With r²SCAN, we obtain for Ga₈In in I4/mmm, No. 139 an average QTAIM charge of In of 0.21 e and an average QTAIM charge of Ga of -0.03 e.
With r²SCAN, we obtain for B₂Fe₆Mn in Immm, No. 71 a B–B nearest-neighbor distance of 1.77 Å, a first-neighbor distance r(Fe–B) of 2.12 Å and a first-neighbor distance r(Mn–Fe) of 2.40 Å.